Simulation summary

SrBaZr2O6 (space group Amm2) was studied in PBE, where its density equals 5.630 g/cm³, its mean distance to the nearest neighbour equals 2.235 Å, its lattice constant a equals 8.398 Å, its lattice constant b equals 5.940 Å, its lattice constant c equals 5.953 Å and its mean distance from the Zr site to its 6 nearest neighbours equals 2.102 Å.

Ag3Cu3Sn2 (space group Pm) was studied in PBEsol, where its formation energy equals 0.02 eV/atom.

orthorhombic CoNi2Si6 (space group No. 71) (biaxially strained by +1.5% in the (001) plane) was studied in r2SCAN+rVV10, where its density of states at the Fermi level equals 0.133 states/eV per atom.

Measurements on CdSe (P63mc) find a bulk modulus of 53 GPa. zinc-blende CdSe (space group No. 216) was studied in PBE+D4, where its bulk modulus equals 51 GPa.